Calculated properties

- Mg2Rh3In (P4/mmm), Al substituting for In, 1 in 4: r2SCAN unit-cell edge length a 3.121 angstrom, c-axis lattice parameter 9.287 angstrom, ⟨dNN⟩ (dopant site, 8-fold coordination) 2.640 angstrom, lattice volume change on a per-atom basis -1.710 %
- In2Ga2STe3 (No. 160): PBEsol unit-cell edge length a 4.142 angstrom, c-axis lattice parameter 40.40 angstrom, ρ 6.505 g/cc, ⟨dNN⟩ 2.877 angstrom, separation of the closest pair of atoms 2.749 angstrom